Simulation summary

* BaSrAu2Si2 (space group P-6m2): r²SCAN cell parameter a 4.309 Å, unit-cell parameter c 38.48 Å, crystal density 7.246 g/cm3, ⟨dNN⟩ 2.811 Å
* CuEuFS (space group P4/nmm): Hartree-Fock magnetization M 1.75 μB per atom
* MoN4NbTi2 (space group R3m): r²SCAN density of states N(E) averaged over approximately EF ± 0.2 eV 0.460 states/eV per atom
* LiSe2Yb (space group R-3m), at the lattice parameters of LiYbS2: PBEsol average electron effective mass 0.31 m_0